tetragonal VPt8 (I4/mmm, no. 139) / MACE-MPA-0 (machine-learned potential) / C44 105.0 GPa / largest normal-mode wavenumber at the simulation cell's Brillouin-zone center 191.8 cm-1 / VRH Poisson's ratio 0.362 / longitudinal sound speed in the polycrystalline material 4.394 km/s / aggregate shear-wave velocity VS 2.046 km/s / elastic Debye temperature θD 276.3 K
rhombohedral Rh2ZnSn4 (R-3m, no. 166) / PET-OMat-S (machine-learned potential) / C44 22.22 GPa / VRH Poisson's ratio 0.386 / longitudinal sound speed in the polycrystalline material 3.669 km/s / aggregate shear-wave velocity VS 1.581 km/s / elastic Debye temperature θD 190.9 K
tetragonal Y2PdGa (P4/mmm, no. 123) / PET-OMat-S (machine-learned potential) / C44 37.21 GPa / VRH Poisson's ratio 0.307 / longitudinal sound speed in the polycrystalline material 4.247 km/s / aggregate shear-wave velocity VS 2.243 km/s / elastic Debye temperature θD 264.9 K
WNi2Cu (P4/mmm) / SevenNet-l3i5 (machine-learned potential) / C44 115.3 GPa / VRH Poisson's ratio 0.364 / longitudinal sound speed in the polycrystalline material 5.383 km/s / aggregate shear-wave velocity VS 2.491 km/s / elastic Debye temperature θD 361.4 K
trigonal BaZn2Sb2 (P-3m1, no. 164) / PET-OMAD-S (machine-learned potential) / C44 1.38 GPa / VRH Poisson's ratio 0.416
BaV2CoO8 (P-3) / SevenNet-0 (machine-learned potential) (remark: doubtful: it relaxed to a cell whose proportions differ from the given one's by over 8%) / C44 21.88 GPa / VRH Poisson's ratio 0.219 / longitudinal sound speed in the polycrystalline material 3.588 km/s / aggregate shear-wave velocity VS 2.151 km/s / elastic Debye temperature θD 290.8 K
tetragonal Sc9ZrIn2 (P4/mmm, no. 123) / PET-OMAD-S (machine-learned potential) / C44 48.46 GPa / VRH Poisson's ratio 0.232
tetragonal ordered Cd0.2Hg0.4Zn0.4Se (I-4m2, no. 119) / Stillinger-Weber (force field) / C44 26.20 GPa / VRH Poisson's ratio 0.315 / longitudinal sound speed in the polycrystalline material 3.660 km/s / aggregate shear-wave velocity VS 1.902 km/s / elastic Debye temperature θD 214.5 K
tetragonal In2Ga3AlSb6 (P-4m2, no. 115) / PET-MAD-S 1.6 (machine-learned potential) / C44 32.39 GPa / VRH Poisson's ratio 0.272 / calculated Vickers hardness (empirical relation) 3.734 GPa
corundum-type Ti2O3 (R-3c) / MACE-MPA-0 (machine-learned potential) / C44 61.14 GPa / VRH Poisson's ratio 0.392 / longitudinal sound speed in the polycrystalline material 7.779 km/s / aggregate shear-wave velocity VS 3.284 km/s / elastic Debye temperature θD 503.9 K; vs measured: Poisson's ratio 0.302 (α-Al2O3 type, 296 K, Hill average of single-crystal constants, ultrasonic pulse), longitudinal speed of sound 8.523 km/s (α-Al2O3 type, 300 K, Hill average of single-crystal constants, ultrasonic pulse), transverse speed of sound 4.529 km/s (α-Al2O3 type, 300 K, Hill average of single-crystal constants, ultrasonic pulse), Debye temperature 691.7 K (α-Al2O3 type (trigonal), single crystal, 296 K, from elastic constants, from Hill average moduli, ultrasonic pulse)
hexagonal BaPt2Au3 (P6/mmm, no. 191) / DFT (r2SCAN) / C44 53.10 GPa / VRH Poisson's ratio 0.340 / longitudinal sound speed in the polycrystalline material 3.458 km/s / aggregate shear-wave velocity VS 1.701 km/s / elastic Debye temperature θD 206.2 K
BaPd2Ag4 (I4/mmm) / SevenNet-l3i5 (machine-learned potential) / C44 21.64 GPa / VRH Poisson's ratio 0.368
trigonal Pt7Ni2 (P-31m, no. 162) / EAM (force field) / C44 63.69 GPa / VRH Poisson's ratio 0.377 / longitudinal sound speed in the polycrystalline material 4.281 km/s / aggregate shear-wave velocity VS 1.901 km/s / elastic Debye temperature θD 264.6 K
V5Cr (P63/mmc) / SevenNet-0 (machine-learned potential) / C44 16.83 GPa / VRH Poisson's ratio 0.426 / longitudinal sound speed in the polycrystalline material 6.311 km/s / aggregate shear-wave velocity VS 2.268 km/s / elastic Debye temperature θD 322.8 K
tetragonal Y3Pd2Al (P4/mmm, no. 123) / SevenNet-l3i5 (machine-learned potential) / C44 15.14 GPa / VRH Poisson's ratio 0.395 / longitudinal sound speed in the polycrystalline material 4.101 km/s / aggregate shear-wave velocity VS 1.707 km/s / elastic Debye temperature θD 203.6 K
trigonal CsMnInCl6 (P312, no. 149) / DFT (PBEsol) / C44 6.35 GPa / largest atomic spin magnetic moment 4.435 Bohr magnetons / VRH Poisson's ratio 0.326 / longitudinal sound speed in the polycrystalline material 2.978 km/s / aggregate shear-wave velocity VS 1.513 km/s / elastic Debye temperature θD 159.4 K